Calculated properties

## the reaction CH3CH(CH3)CH3* → CH3CH(CH2)CH3* + H* on Al/Ru-terminated RuAl(110)
harmonic transition-state theory on optB88-vdW//rev-vdW-DF2 results
remark: the same calculation in rev-vdW-DF2 missed its lab check on barriers
log10 of the forward rate constant in s⁻¹ at 200 °C: 5.4
log10 of the forward rate constant in s⁻¹ at 300 °C: 6.6
log10 of the forward rate constant in s⁻¹ at 400 °C: 7.5
log10 of the backward rate constant in site⁻¹ s⁻¹ at 300 °C and unit coverages: 7.1
log10 of the reaction probability per gas-surface collision at 300 °C: -3.3

## amorphous multicomponent oxide with In, Ga and Zn cations in a mole ratio of 5:1:3, O atom (bonded to 2 In, 1 Ga and 1 Zn; to 1 In, 1 Ga and 1 Zn without the defect; 2.19 Å from the defect) at an O vacancy (charge +2; the missing O was bonded to 2 In and 2 Zn; nearest metals In at 2.3 Å, In at 2.5 Å, Zn at 2.5 Å, Zn at 2.7 Å and Zn at 2.8 Å)
r2SCAN results
remark: such values missed their lab check; a learned potential made the glass; includes a lasting rearrangement of the glass
¹⁷O QCC (C_Q): 3.30 MHz
electric field gradient asymmetry parameter: 0.36